Hf4S6Se4Zr (P3m1), Se_S× (site 1 of 6), 45-atom supercell, referenced to the pure elements by rVV10 → formation energy 0.62 eV
Sc5Si2Bi (Fmmm), Zn substituting for Si, 1 in 8 by HISS → density of states within about 0.4 eV of the Fermi level 0.705 states/eV per atom
PbSe2Sr (P4/mmm), (110) face, t_film = 9.2 Å by r2SCAN+SOC → electron affinity 3.87 eV
Cu3Ta4 (P6/mmm) by r2SCAN → elastic constant C33 397.3 GPa, elastic constant C44 78.89 GPa, Poisson's ratio (Hill average) 0.296, longitudinal speed of sound in a polycrystal 4.767 km/s, transverse speed of sound in a polycrystal 2.564 km/s, elastic Debye temperature 344.6 K
Bi2GeSe4 (R-3m), sheet, 2-layer slab by TASK → electron affinity 4.35 eV
Hf2NiSi3 (Fmmm), Ge_Si (site 1 of 2), 1 out of 18 by N12 → density of states within about 0.4 eV of the Fermi level 0.267 states/eV per atom
AlGa2InO6 (P31) by PBEsol (remark: doubtful) → hole mass (harmonic mean over directions) 5.493 m_e
MoRu5 (P-6m2), W_Mo, 16.7% W substitution by r2SCAN → mean distance from the doped site to its 12 nearest neighbours 2.725 Å, change in volume per atom 0.100 %
Au8Ag3Al2 (Cmmm), (010) surface, 7.5 Å film by r2SCAN+SOC (remark: doubtful: the k-mesh, or the interpolation on it, may be too coarse) → work function 4.30 eV
As4CdIn4Se (R3m), (11-20) face, t_film = 6.5 Å by PBEsol → surface energy 0.54 J/m²
B2CoNb (Pnma), (010) face, t_film = 4.7 Å by HSE06 → density of states within about 0.2 eV of the Fermi level 0.424 states/eV per atom
AgMg2Y (F-43m), V_Ag×, 32-atom host supercell by HSE06 → density of states within about 0.4 eV of the Fermi level 0.474 states/eV per atom